Computed values

Cu3AlGa2O6 (C2/m)
functional: DFT-PBEsol
modulus of rigidity (Hill average): 68.81 GPa
E_VRH: 182.2 GPa
ν_VRH: 0.324
speed of sound (longitudinal, polycrystalline): 6.668 km s⁻¹
aggregate shear-wave velocity V_S: 3.405 km s⁻¹

Nb8Al (Fmmm)
functional: GFN1-xTB (tight binding)
modulus of rigidity (Hill average): 41.87 GPa
E_VRH: 111.7 GPa
ν_VRH: 0.334
speed of sound (longitudinal, polycrystalline): 4.557 km s⁻¹
aggregate shear-wave velocity V_S: 2.273 km s⁻¹
Debye temperature (elastic): 292.2 K

TaCuGe2 (P4/mmm)
functional: PET-OMAD-S (machine-learned potential)
modulus of rigidity (Hill average): 33.76 GPa
E_VRH: 93.96 GPa
C11: 159.0 GPa
C12: 148.0 GPa
C13: 116.0 GPa
C33: 227.2 GPa

barium hexafluoronickelate(IV) (R-3)
functional: DFT-r2SCAN
modulus of rigidity (Hill average): 20.66 GPa
E_VRH: 53.83 GPa
C11: 86.73 GPa
C12: 29.51 GPa
C13: 22.55 GPa

Bi2Sb2S2TeSe3 (Cm)
functional: rVV10
modulus of rigidity (Hill average): 20.81 GPa
E_VRH: 52.34 GPa
maximum zone-centre vibrational frequency of the computational cell: 229.2 cm-1
ΔE_mix vs. C2/m BiSbSTe2 and C2/m BiSbSSe2: -8.830 meV atom⁻¹
ν_VRH: 0.257

Zn3Se2Te (Imm2)
functional: SevenNet-0 (machine-learned potential)
modulus of rigidity (Hill average): 17.90 GPa
E_VRH: 48.21 GPa
ν_VRH: 0.347
speed of sound (longitudinal, polycrystalline): 3.825 km s⁻¹
aggregate shear-wave velocity V_S: 1.851 km s⁻¹
Debye temperature (elastic): 210.4 K

BaGaTaO5 (C2/c)
functional: MACE-MPA-0 (machine-learned potential)
modulus of rigidity (Hill average): 43.92 GPa
E_VRH: 117.1 GPa
ν_VRH: 0.333
speed of sound (longitudinal, polycrystalline): 5.206 km s⁻¹
aggregate shear-wave velocity V_S: 2.606 km s⁻¹
Debye temperature (elastic): 352.7 K

Ta10NbV (C2/m)
functional: PET-OMat-S (machine-learned potential)
modulus of rigidity (Hill average): 33.16 GPa
E_VRH: 93.86 GPa
ν_VRH: 0.415
speed of sound (longitudinal, polycrystalline): 3.894 km s⁻¹
aggregate shear-wave velocity V_S: 1.483 km s⁻¹
Debye temperature (elastic): 191.4 K